In the lab, unstrained Fe3Si (Fm-3m) shows a band gap of 0 eV (metallic, no gap). gupeiite (Fe3Si) (-0.8% uniaxial strain along [001]) was studied in LDA (VWN), where its calculated energy gap equals 0.00 eV.

Mg3CdO4 (Pmm2) (on the lattice of Mg3ZnO4) was studied in r2SCAN+D3(BJ), where its calculated energy gap equals 1.62 eV.

Within HSE06, TiZrSb (I4/mmm) is found to have a calculated energy gap of 0.00 eV.

Within HSE06, Y2LuAlO6 (No. 148) (-2% biaxial strain in the (10-10) plane) is found to have a calculated energy gap of 5.74 eV.

Within r2SCAN+rVV10, Zr4Cr (No. 166) is found to have a calculated energy gap of 0.00 eV.

Hf2NiAl (No. 25) was studied in HSE06, where its calculated energy gap equals 0.00 eV.

Within r2SCAN0, Al2SbBi (P-4m2) is found to have a calculated energy gap of 2.08 eV.

Within HSE06+D3(BJ), ZrTiVS6 (No. 156) is found to have a calculated energy gap of 0.00 eV.

Mo6IrCu (No. 200) was studied in HSE06, where its calculated energy gap equals 0.00 eV.

Within r2SCAN, ZrHfSn (No. 129) is found to have a calculated energy gap of 0.00 eV.

Within HISS, HfScPdAu3 (No. 44) is found to have a calculated energy gap of 0.00 eV.

TlAl3P4 (P3m1) was studied in SG4, where its calculated energy gap equals 0.80 eV.

Ti3Mo3AgCu (R3) was studied in HSE12, where its calculated energy gap equals 0.00 eV.

Within HSE06, K2NiF4-type Ca2SiO4 (No. 139) is found to have a calculated energy gap of 6.15 eV.

Within PBEsol, Mg2PtCu (I4/mmm) (on the lattice of Mg2PtPd) is found to have a calculated energy gap of 0.00 eV.

Within HSE06, GaAlNAs (No. 160) is found to have a calculated energy gap of 0.00 eV.

Within PBEsol, MgCd3SeTe3 (No. 156) (+0.75% uniaxial strain along [11-20]) is found to have a calculated energy gap of 0.52 eV.

ScInN2 (No. 160) was studied in r2SCAN, where its calculated energy gap equals 1.60 eV.

SrMg2Cu2 (No. 139) was studied in PBEsol, where its calculated energy gap equals 0.00 eV.

Within HSE06+D3(BJ), Cu2MoBr6 (No. 148) (remark: doubtful) is found to have a calculated energy gap of 0.39 eV.

MoCu2Ag (No. 123) (on the lattice of MoPt2Ag) was studied in HSE06, where its calculated energy gap equals 0.00 eV.

Within HISS, SrAuP (No. 194) is found to have a calculated energy gap of 0.16 eV.

Al3B2N5 (R3m) was studied in PBE0+SOC, where its calculated energy gap equals 5.04 eV.

Within PBEsol, TiNb2Mn3 (P4/mmm) (+0.5% uniaxial strain along [100]) is found to have a calculated energy gap of 0.00 eV.

Within AM05, MnRhPtZn (No. 216) is found to have a calculated energy gap of 0.00 eV.

Within HSE06, Na2Li2SnO4 (No. 12) is found to have a calculated energy gap of 3.87 eV.

KAg2SbSe4 (I-42m) (+1% biaxial strain in the (100) plane) was studied in HSE06, where its calculated energy gap equals 1.14 eV.

Within HSE06, In3NbO4 (No. 44) is found to have a calculated energy gap of 1.80 eV.

Within PBEsol, LuCu2In (No. 225) (on the lattice of LuAu2In) is found to have a calculated energy gap of 0.00 eV.

Ta4Nb3 (P6/mmm) (-3.6% biaxial strain in the (0001) plane) was studied in HSE06, where its calculated energy gap equals 0.00 eV.

CaIn2Cl4 (No. 12) was studied in r2SCAN+rVV10, where its calculated energy gap equals 3.31 eV.

Within LDA, TiNi2B2 (No. 139) is found to have a calculated energy gap of 0.00 eV.